* Si(100)-2×1 slab with the dangling bond of every dimer atom saturated by one H, reaction Si-H* + LaCp3 → Si-La(C5H5)2* + CpH (ligand exchange on a hydrogen-ended surface), 1.18 nm² cell: rev-vdW-DF2//r2SCAN+rVV10 (remark: not checked against measurements) energy of adsorption of the unreacted species (exothermic taken as negative) -0.77 eV, reaction energy with reactants and products at infinite separation 0.94 eV, overall reaction energy at the most favourable site found (isolated reactants → isolated products) 0.67 eV, energy of the adsorbed products relative to the separated reactants, prior to desorption 0.20 eV, ΔE<sub>des</sub> (gaseous product) 0.73 eV
* Ge(111) with one H on each top Ge atom, etch step (*Ge)GeI3 + I2(g) → *GeI + GeI4(g) (I2 breaking the last Ge-Ge back bond; once the site has reacted with 2 HI), 1.25 nm² cell: RPBE//r2SCAN+rVV10 (remark: not checked against measurements) adsorption energy of the unreacted molecule (negative = exothermic) -0.01 eV, ΔE (separated reactants → separated products) -1.51 eV
* α-cristobalite SiO<sub>2</sub>(101) slab with 4.9 single Si–OH groups per square nanometer of surface, reaction Zn-O-H* + AlMe3 → Zn-O-AlMe2* + CH4 (next cycle's ligand exchange; following O-H* + ZnMe2 → O-ZnMe* + CH4 and then O-ZnMe* + H2O → O-Zn(OH)* + CH4; the grafted Zn is bonded to one O and one OH of the surface), 1.63 nm² cell: RPBE//r2SCAN+rVV10 (remark: not checked against measurements) energy of adsorption of the unreacted species (exothermic taken as negative) -1.08 eV, reaction energy with reactants and products at infinite separation -1.55 eV, energy of the adsorbed products relative to the separated reactants, prior to desorption -1.36 eV